{"compound": "A15 trivanadium silicide", "space_group": "Pm-3n", "method": "HSE06", "ΔH_f [eV per atom]": -0.56, "lab value": "formation enthalpy -150.7 kJ/mol (cubic)"}
{"compound": "ZnCd₅SeSTe₄", "space_group": "P3m1", "system": "1 + 1 superlattice", "method": "r²SCAN", "ΔH_f [eV per atom]": -0.60}
{"compound": "TaOF₂", "space_group": "P4/mmm", "method": "r2SCAN+rVV10", "remark": "doubtful: it includes the strain energy of another functional's geometry", "ΔH_f [eV per atom]": -2.98}
{"compound": "Ag₂AlGaS₄", "space_group": "I-4", "system": "1 + 1 superlattice", "method": "GGA-PBEsol", "ΔH_f [eV per atom]": -0.64}
{"compound": "LaCoSiP", "space_group": "P4/nmm", "method": "r²SCAN", "ΔH_f [eV per atom]": -0.97}
{"compound": "PdRhAl4", "space_group": "P4/nmm", "system": "2 + 2 superlattice", "method": "r²SCAN", "ΔH_f [eV per atom]": -0.68}
{"compound": "FePtMn2Ni4", "space_group": "Amm2", "method": "SevenNet-0 (machine-learned potential)", "ΔH_f [eV per atom]": -0.07}
{"compound": "Ti₂Ru₃Bi₂", "space_group": "R3m", "method": "GGA-PBEsol", "ΔH_f [eV per atom]": -0.22}
{"compound": "Sr2CoGe", "space_group": "R3m", "method": "r²SCAN", "ΔH_f [eV per atom]": -0.20}
{"compound": "TaMoC₂", "space_group": "P-6m2", "system": "2 + 2 superlattice", "method": "RPA@r2SCAN", "ΔH_f [eV per atom]": -0.22}
{"compound": "Al₂SbAs", "space_group": "P-42₁m", "system": "2 + 2 superlattice", "method": "PBEsol+D3(BJ)", "ΔH_f [eV per atom]": -0.09}
{"compound": "ErHCl", "system": "sheet", "method": "MS1", "remark": "doubtful: it includes the strain energy of another functional's geometry", "ΔH_f [eV per atom]": -1.67}
{"compound": "dichromium carbide (Cr₂C)", "space_group": "I4/mcm", "method": "r2SCAN+rVV10", "ΔH_f [eV per atom]": 0.17}
{"compound": "FeCoNi₂", "space_group": "P4/mmm", "method": "GGA-PBEsol", "ΔH_f [eV per atom]": -0.05}
{"compound": "D019 Ni₃Sn", "method": "LDA", "ΔH_f [eV per atom]": -0.22, "lab value": "formation enthalpy -97.3 kJ/mol (298 K)"}
{"compound": "FrKAgAuTe2", "space_group": "P3m1", "system": "1 + 1 superlattice", "method": "HSE06", "ΔH_f [eV per atom]": -0.74}